Simulation summary

PBEsol at r2SCAN's lattice gives a Mg dopant on a Si site in 4H-CSi in P6_3mc, no. 186 (4H polytype, charge +1, C3v symmetry) an average distance between the defect Mg atom and 4 neighboring C atoms of 2.115 Å.